Calculated properties

| Formula | Space group | Theory | Net magnetic moment [μB/atom] |
|---|---|---|---|
| KHCl2 | P6_3/mmc, no. 194 | rev-vdW-DF2 | 0.00 |
| cesium palladium selenide (Cs2Pd3Se4) | Fmmm, no. 69 | HSEsol | 0.00 |
| CaLaON | P21/c | PBE | 0.00 |
| sodium beryllium phosphide (NaBeP) | P-6m2, no. 187 | LAK | 0.00 |